Computed values

(11-20) Cd5S2Se3 surface [R3m], 8.5 Å thin film | MS2 | E_vac − E_VBM 6.0 eV